Calculated properties

DFT (LDA) gives AgZnInTe2Se (space group P1, no. 1) (remark: doubtful: it includes the strain energy of another functional's geometry) a mixing enthalpy with respect to Cm AgZnInTe3 and Cm AgZnInSe3 of 6.064 meV atom⁻¹.